DFT results

When BaPrMn2O6 [P4/mmm] is calculated with r2SCAN+U, the real relative permittivity (n² − k²) at 633 nm is 1.2 and the imaginary relative permittivity (2nk) at 633 nm is 3.6. When Tl4HgPu3O12 [C2/m] is calculated with r2SCAN+U, the atomic volume is 16.4 Å^3/atom.